Calculated properties

Compound	Space group	Method	Average volume per atom [Å^3/atom]
AgGaV<sub>2</sub>O<sub>6</sub> (silver gallium vanadium oxide)	No. 123	PET-OMat-S (machine-learned potential)	11.1